Computed values

When a Ru atom (bonded to 7 C, and to 2 Al and Ru of the surface) of intact adsorbed (2,4-dimethylpentadienyl)(ethylcyclopentadienyl)ruthenium on bare RuAl(110) (coverage 1.00 per nm²) is calculated with PBEsol ΔSCF on r2SCAN+rVV10 geometries (remark: its lab check passed, but had no case like this; partly dissociated, with a bond stretched by over 18%; less sure for a transition metal in a compound), the Ru 3d5/2 core-level shift with respect to the substrate line is 1.13 eV.